Task: estimate the r2SCAN result for SSe₂Te₂Zn₅ in Imm2, no. 44.
Answer: maximum distance from Te to its first-shell neighbors 2.604 Å

Q: What does r²SCAN+D3(BJ) give for W4Se7Te in Pm (-0.8% biaxial strain in the (001) plane)?
A: The maximum distance from Te to its first-shell neighbors is 2.702 Å and the ε⊥ (normal to the (001) plane) is 0.354 %.

Q: What does r²SCAN+D3(BJ) give for 1T'-MoTe₂ (+1% uniaxial strain parallel to [010])?
A: The maximum distance from Te to its first-shell neighbors is 2.820 Å and the average transverse strain is -0.494 %.

Task: estimate the PBEsol result for Hg₂Te₃Zn in C2, no. 5 ((100) in-plane biaxial strain of -2%).
Answer: maximum distance from Te to its first-shell neighbors 3.038 Å and ε⊥ (normal to the (100) plane) 1.739 %